First-principles data

Ru5Cu3 (Im-3m), under 8 GPa
functional: DFT-PBE
density of states within about 0.2 eV of the Fermi level: 1.381 states/eV per atom
spin polarisation near the Fermi level: 48.78 %
largest spin moment on one atom: 1.127 μB